First-principles data

Co interstitial at a basal ⟨a⟩ edge dislocation in hexagonal Co (P63/mmc, No. 194) (Burgers vector 1/3⟨11-20⟩, line along ⟨1-100⟩, glide plane (0001), one defect per 8.7 Å of line) was studied in r2SCAN on RPBE geometries (remark: this method missed its lab check in other metals; this method wrongly puts fcc cobalt below hcp; may not be converged with the cell's size), where its binding energy to the dislocation (positive if they attract) equals 1.56 eV.

Within r2SCAN, an In atom (bonded to 6 O; 3.70 Å from the defect) at an O vacancy holding two H (charge +2; as one H on metal and a hydroxyl; the missing O was bonded to 3 In; nearest metals In at 2.2 Å, In at 2.3 Å, In at 2.4 Å, In at 3.2 Å and In at 3.2 Å) in amorphous In2O3 (a-In2O3) (remark: such values missed their lab check, which had only other elements; a learned potential made the glass) is found to have a quadrupole coupling C_Q of ¹¹⁵In of -114 MHz and a field-gradient asymmetry η of 0.88.

Within PBE0-D3(BJ)/SMD//B3LYP-D4 with no outer waters, the aqueous conversion of [TeO2(C2H4NO2)(OH)3]²⁻ (octahedral, singlet, ligand bound by 1 amine N) to [TeO3(C2H4NO2)(OH)]²⁻ (trigonal bipyramidal, singlet, ligand bound by 1 amine N) (balanced by liquid water; ligand, in any protonation state: glycinate) (remark: not checked against measurements) is found to have a standard Gibbs energy change at 25 °C of -2.2 kJ/mol.

Within ωB97M-V//ωB97X-D3(BJ), the gas-phase dissociation NbF5(PMe3)⁻ → NbF5⁻ + PMe3 (remark: not checked against measurements) is found to have a dissociation energy at 0 K of 0.65 eV.

Within HSE06, an aluminum dopant on a zirconium site adjacent to a nitrogen dopant on an oxygen site in m-ZrO2 (charge -1, spin 1/2, on the O site with 3 Zr at a mean 2.09 Å, about C1 symmetry, nucleus: O with 4 Zr at 2.13 to 2.31 Å, 3.07 Å from the atom with the most spin) (remark: this charge is never the stable one) is found to have a principal ¹⁷O hyperfine value (smallest in size) of -2.54 MHz, a principal ¹⁷O hyperfine value (middle in size) of -2.58 MHz, a principal ¹⁷O hyperfine value (largest in size) of -8.38 MHz and a core-polarization part of the isotropic ¹⁷O hyperfine coupling of 1.34 MHz.

Within transition-state theory on rev-vdW-DF2//r2SCAN+rVV10, the ligand transfer F* + TiCl4 → Cl* + TiFCl3, which hands Cl to a top Sn atom (originally bonded to 5 O and 1 F) on rutile SnO2(110) fluorinated to a coverage of 9.3 F atoms/nm² (1.29 nm² cell) (remark: r2SCAN+rVV10 missed its lab check on barriers; a higher saddle may lie on the way; sensitive to the slab's thickness) is found to have a log10 of the rate of crossing the barrier in s⁻¹ (from the gas at 1 Torr, per free site, 150 °C) of -1.0, a log10 of the rate of crossing the barrier in s⁻¹ (from the gas at 1 Torr, per free site, 250 °C) of -0.7, a log10 of the rate of crossing the barrier in s⁻¹ (from the gas at 1 Torr, per free site, 350 °C) of -0.5, a log10 of the rate constant of crossing the barrier in s⁻¹ (from the adsorbed state, 150 °C) of 7.6, a log10 of the rate constant of crossing the barrier in s⁻¹ (from the adsorbed state, 250 °C) of 8.4 and a log10 of the rate constant of crossing the barrier in s⁻¹ (from the adsorbed state, 350 °C) of 9.0.

Within harmonic transition-state theory on RPBE//rev-vdW-DF2, the reaction CCCHCHO* → CHCHCC* + O* on Rh(100) is found to have a log10 of the forward rate constant in s⁻¹ (200 °C) of -0.7, a log10 of the forward rate constant in s⁻¹ (300 °C) of 1.7, a log10 of the forward rate constant in s⁻¹ (400 °C) of 3.3 and a log10 of the backward rate constant in s⁻¹ (300 °C, per site at unit coverages) of 0.8.

Within RPBE on r2SCAN geometries, one impact of a neutral 25 eV Ar atom on W(110) with 7.1 nm⁻² of Cl added to the clean surface (incident along the normal, aimed at a point 0.1 Å from the highest atom, which is Cl, on a line that passes 0.08 Å from Cl 1.9 Å above the top and 1.30 Å from W 0.1 Å below the top, slab at 0 K) (remark: not checked against measurements; one trajectory, not a mean; too near zero to tell its sign) is found to have a lasting energy change (of the relaxed slab and whatever left it, at rest, over the untouched slab and the free projectile) of 0.03 eV.